crystal & symmetry & method & calculated band gap [eV] \\
\hline
tetragonal KRuRhAs$_2$ & I-4m2, No. 119 & HSE06 hybrid DFT & 0.00 \\
orthorhombic CsHgPuSe$_3$ & Cmcm, No. 63 & r²SCAN+rVV10 & 0.60 \\